Calculated properties

Calculations on SrPb2TeSe2 [Imm2] with r²SCAN yield a theoretical band gap of 1.43 eV.
Calculations on v_Ga^{0} (site 1 of 6) in Ga3AlN2Sb2 [P1] (32-site supercell) with DFT-LDA yield a density of states within about 0.4 eV of the Fermi level of 0.210 states/eV per atom.
Calculations on Pd2Ga2Cd [P-3m1] with r²SCAN yield a lattice constant a of 4.467 Å, a lattice constant c of 5.089 Å, a density of 8.775 g/cm³, a mean distance to the nearest neighbour of 2.527 Å and a mean distance from Cd to its 6 nearest neighbours of 2.723 Å.
With HSEsol, we obtain for CuInO3 [R3m] a density of states within about 0.4 eV of the Fermi level of 0.079 states/eV per atom.
With SOGGA, we obtain for CoAlGe [P4/nmm] a density of states within about 0.2 eV of the Fermi level of 0.431 states/eV per atom, a spin polarisation near the Fermi level of 25.12 % and a largest spin moment on one atom of 0.464 μB.
Calculations on N_Se (next to 2 Cu and 2 Ge) in orthorhombic copper germanium selenide [Imm2] (1-in-15 replacement) with HSE yield a density of states within about 0.4 eV of the Fermi level of 0.154 states/eV per atom.
With PET-MAD-S 1.6+D3(BJ) (machine-learned potential), we obtain for the (100) surface of Cd2Zn3Se5 [I-4m2] (4.1 Å film) a surface energy of 0.46 J/m².
With GGA-PBEsol, we obtain for the (010) surface of Sc3SbSe2 [C2/c] (11.7 Å film) a surface energy of 0.94 J/m².
With GGA-PBEsol, we obtain for a neutral S vacancy (site 7 of 7) in MgZn7S7Se [P3m1] (48-atom cell, from the pure elements) a formation energy of 3.81 eV.
Calculations on the (10-11) surface of Li6UO6 [R-3m] (5.2 Å film) with r²SCAN yield an electron affinity of 2.52 eV.
Calculations on a neutral Ta vacancy (site 1 of 2) in Ta3WMo4 [P4/mmm] (32-atom cell) with r²SCAN-L yield a density of states within about 0.4 eV of the Fermi level of 0.689 states/eV per atom.
With GGA-PBEsol, we obtain for K2TeBr4I2 [C2/m] a mean electron effective mass of 0.52 electron masses.
With GW (G₀W₀@r²SCAN), we obtain for Re substituting for Mn in Cs2LiMnO4 [Cmc21] (1 in 4) a theoretical widest gap near the Fermi level of 3.856 eV and a theoretical gap between filled and empty levels of 3.856 eV.
Calculations on Pd2AuZn [P4/mmm] with HSE yield a density of states within about 0.4 eV of the Fermi level of 0.215 states/eV per atom.
With SevenNet-0 (machine-learned potential), we obtain for a (010)-oriented surface of Ba6NO3F2 [C2/m] (17.6-Å-thick slab) a surface energy of 0.22 J/m².
Calculations on La3Co3Sb [P6_3/m] with SevenNet-0 (machine-learned potential) yield a lowest optical phonon at the zone centre (negative if imaginary) of 38.84 cm⁻¹.